Simulation summary

Within optB88-vdW//rev-vdW-DF2, the reaction Ru(EtCp)(dmpd)* → Ru(cyclo[C(CHCH3)CHCHCHCH])(dmpd)* + H* on Ru(0001) precovered with 0.6 dmpd per nm² (1.59 nm² cell, dmpd: 2,4-dimethylpentadienyl) (remark: the same calculation in rev-vdW-DF2 missed its lab check on clean surfaces' barriers; it binds differently on the clean surface) is found to have an energy of the transition state less that on the clean surface, both relative to the gas of 0.21 eV.
the first transition state in the aqueous cleavage of the Si-O bond of Si(OH)F2-OSi(OH)3 (a cluster model of SiO2) by acid hydrolysis with H3O⁺ (3 further explicit waters, etchant at 1 mol/L, associative path; at this point: Si-O forms) was studied in ωB97M-V/SMD//B3LYP-D4, where its Si-O Wiberg bond order (bond to the leaving group) equals 0.74, its intrinsic atomic orbital charge on the central Si equals 2.06 e, its intrinsic atomic orbital charge on the leaving O equals -1.01 e and its Si-O Wiberg bond order (forming bond) equals 0.12.
Within r2SCAN+rVV10//rev-vdW-DF2, the surface step N2H4* + Cl* → NH2NH* + HCl* on the (111) face of nickel (remark: the same calculation in rev-vdW-DF2 missed its lab check; probably too high; only an estimate, as no saddle converged) is found to have an activation barrier from the separately adsorbed reactants of 1.44 eV.
Within r2SCAN+rVV10, a surface Ir atom (bonded to 9 Ir, and to O of the adsorbate; 1.2 Å below the adsorbate-free surface's top heavy atom) beside reacted AlMe2(OiPr) (split into C4H10AlO (on Ir and O) and CH3 (on O)) on Ir(111)-(2×2)-O (θ = 1/4, fcc sites) (coverage 0.98 per nm²) (remark: other products may be lower) is found to have a shortest bond length Ir-Ir of 2.67 Å, a longest bond length Ir-Ir of 2.80 Å and a bond length Ir-O (to the adsorbate) of 2.15 Å.
Within ωB97M-V//ωB97X-D3(BJ), gaseous Ru(NMe2)3⁺ (singlet, cation of: tris(dimethylamido)ruthenium) is found to have an electronic energy of the triplet relative to the singlet of 0.22 eV.
Within B2GP-PLYP-D3(BJ)//ωB97X-D3(BJ), the gas-phase dissociative ionization e⁻ + MoO(NH2) → MoO⁺ + NH2 + 2 e⁻ (remark: not checked against measurements; a ground state's spin is unsure) is found to have a thermochemical threshold energy at 0 K of 11.46 eV.
the gas-phase reaction AlH(CH3)2 → Al(CH2)(CH3) + H2 was studied in optB88-vdW//PBE0-D3(BJ) (remark: the same calculation in ωB97M-V missed its lab check on main-group barriers), where its activation enthalpy at 298 K (one step) equals 261.8 kJ/mol.
Within DFT-r2SCAN, an O atom (bonded to 1 Ga and 3 Zn; 3.16 Å from the defect) at interstitial H (charge -1; as a hydroxyl; nearest metals Zn at 2.4 Å, Zn at 2.5 Å, In at 2.7 Å, In at 2.8 Å and Ga at 3.2 Å) in amorphous InGaZnO4 cooled from the melt at 270 K/ps (remark: such values missed their lab check; a learned potential made the glass; metals trap two of the electrons, and in HSE06 such forms are almost never as stable as charge +1) is found to have a quadrupole coupling C_Q of ¹⁷O of 1.84 MHz and a field-gradient asymmetry η of 0.85.
aniline adsorbed on bare monoclinic HfO2(-111) (coverage 0.76 per nm², intact) was studied in r2SCAN+rVV10, where its deformation energy of the surface equals 0.26 eV, its deformation energy of the adsorbate equals 0.11 eV, its interaction energy of the deformed adsorbate and surface equals -2.16 eV and its nonlocal dispersion term of the adsorption energy equals -0.55 eV.
the gas-phase dissociative ionization e⁻ + SiCpMe3 → SiCpMe2⁺ + CH3 + 2 e⁻ was studied in ωB97M-V//ωB97X-D3(BJ) (remark: not checked against measurements), where its thermochemical threshold energy at 0 K equals 9.38 eV.
polar orthorhombic (Pca21) Hf0.5Zr0.5O2 with In on 12.5% of the cation sites and Ta on 12.5% of the cation sites (stress-free, one quasi-random Hf12Zr12In4Ta4O64 cell, lowest unconstrained path found for polarization reversal in 32 formula units) was studied in DFT-r2SCAN (remark: not checked against measurements), where its switching barrier equals 45.6 meV per formula unit.
a free-standing (011) slab of monoclinic (P21/c) ZrO2 with 8 cation layers (with 3 × (O added as a peroxide) on each face per 38 Å² cell) was studied in r2SCAN+rVV10 (remark: not checked against measurements), where its effective coordination number in cation layer 1 (counted from the surface, mean of both faces) equals 7.3, its effective coordination number in cation layer 2 (counted from the surface, mean of both faces) equals 7.1, its effective coordination number in cation layer 3 (counted from the surface, mean of both faces) equals 6.7 and its effective coordination number in cation layer 4 (counted from the surface, mean of both faces) equals 6.6.